Computed values

Q: What does r²SCAN give for open-framework silicon (Si24) [Cmcm]?
A: The modulus of rigidity (G) is 52 GPa and the Young's modulus (Y) is 130 GPa.
In the lab, Si (Fd-3m) shows a shear modulus of 66.7 GPa (298 K, Voigt-Reuss-Hill average). In the lab, Si (diamond, Fd-3m) shows a Young's modulus of 169 GPa (298 K, in the (111) plane).